PbZnSe2 (space group I-42d, no. 122) was studied in HSE06@PBE, where its calculated smallest direct gap equals 1.868 eV.
Within vdW-DF3-opt2, Hf3Zr3Ta2N2 (space group Fmmm, no. 69) is found to have a density of states within about 0.2 eV of the Fermi level of 0.607 states/eV per atom.
Within PET-OMat-S (machine-learned potential), SrCaAu2In8 (space group Pmm2, no. 25) is found to have a bulk modulus of 38 GPa.
Sb2S2Te (space group I4/mmm, no. 139) was studied in SCAN+rVV10, where its volume equals 25.3 Å³/atom.